Simulation summary

Calculations on GaSbSe (space group No. 164) with r2SCAN+rVV10 yield a magnetic moment per atom of 0.0 Bohr magnetons per atom. Calculations on ordered InAs₀.₅P₀.₅ (space group No. 115) with r2SCAN+rVV10 yield a magnetic moment per atom of 0.0 Bohr magnetons per atom.